Q: What does r2SCAN+rVV10 give for Ag2InSbO6 (space group Pnnn, no. 48) (remark: the magnetic order is undecided)?
A: The net magnetization is 0.1 Bohr magnetons per atom.

Q: What does hybrid DFT (HSE06) give for ZnFe2S4 (space group Pc, no. 7)?
A: The cell volume per atom is 22 A^3/atom.